ordered Hf0.5Zr0.5S1.75Se0.25 (space group Cm, #8)
functional: PBE0
calculated electronic band gap: 1.9 eV

ReWO6 (space group P4/mmm, #123), under uniaxial strain of +2% in the [001] direction
functional: AM05
calculated electronic band gap: 0.0 eV

cubic perovskite CuRbF3
functional: LDA
calculated electronic band gap: 0.0 eV

rutile FeF2 (space group P42/mnm)
functional: PBE
calculated electronic band gap: 0.4 eV